Q: What does HISS give for a (001) slab of WCr (approximately 12 Å thick, with Ta on the outermost W sites)?
A: The work function φ is 4.48 eV.

Task: estimate the r²SCAN+rVV10 result for FeGa in R-3m.
Answer: electronic density of states near the Fermi level (within about 0.4 eV) 0.442 states/eV per atom, spin polarisation in the vicinity of the Fermi level -58.98 % and largest local magnetic moment (spin contribution) 2.710 μ_B

Task: estimate the DFT (PBEsol) result for Ca3Pt4Si2 in C2/m.
Answer: elastic-constant Debye temperature TD 229.9 K

Task: estimate the DFT (r2SCAN) result for the neutral point defect Sn(i) in Cs2SnHgBr6 in Fm-3m (40-atom supercell, referenced to the pure elements) (remark: doubtful).
Answer: defect formation enthalpy ΔHf 1.71 eV